Computed values

1. TaNb2N3 (tantalum niobium nitride) in Amm2, #38, (010) slab, 7.4 Å thick layer: DFT (r2SCAN) electron work function 4.29 eV